Li2SrTa2O7 in I4/mmm | r2SCAN meta-GGA | bulk modulus B 121 GPa
Y4Ru3Zn in P4/mmm | r2SCAN meta-GGA | spectral width of the hyperbolic regime 0.00 eV | average interband dielectric loss factor ε″ over the 800–2500 nm band 37
trigonal CrCaLiF6 in P312 | r²SCAN+U | average electron effective mass 12.00 mₑ
La6NiSn2 in Fm-3m | r2SCAN meta-GGA | density of states at the Fermi energy 0.87 per eV per atom
orthorhombic GaZn4Cu3 in Pmma | r2SCAN meta-GGA | spectral width of the hyperbolic regime 0.00 eV | average interband dielectric loss factor ε″ over the 800–2500 nm band 36
triclinic Co4Y3Ca9O24 in P1 | r²SCAN+U | magnetic moment per atom 0.2 Bohr magnetons per atom
monoclinic Ca2Sr3Ba4 in C2/m | r2SCAN meta-GGA | saturation magnetization 0.002 T | spin polarization of the density of states at the Fermi level 15 %
rhombohedral Mn2TaPaH6 in R-3m | r2SCAN meta-GGA | magnetic moment per atom 0.0 Bohr magnetons per atom
trigonal Al4Y3Si6 in P-3m1 | r2SCAN meta-GGA | ħω_p 3.90 eV | root-mean-square Fermi velocity 6.36 ×10⁵ m/s | ρ0λ product 23.1 ×10⁻¹⁶ Ω m² | lowest plasma frequency ωp 1.47 eV | ħω_p (max) 4.66 eV | ρ0λ along the best axis 16.7 ×10⁻¹⁶ Ω m²
orthorhombic SnMnZnS4 in Imma | r2SCAN meta-GGA | largest on-site spin moment (sphere-integrated) 4.30 μ_B | stabilization energy of the best altermagnetic state over the best competing magnetic state -7.6 meV per magnetic atom
tetragonal Ga2InZr in P4/mmm | r2SCAN meta-GGA | shortest In–Ga distance 2.96 angstrom | shortest Zr–Ga distance 2.96 angstrom
rhombohedral RhNi3La2 in R-3m | r2SCAN meta-GGA | density of states at the Fermi energy 0.67 per eV per atom